bcc Mo Σ11 (113)[1-10] symmetric tilt grain boundary containing Ni, areal solute density 1/0.99 nm⁻²
functional: PBEsol
remark: the same calculation in r2SCAN missed its lab check
solute binding energy at the most stable site relative to a substitutional site in bulk Mo, negative if bound: -1.40 eV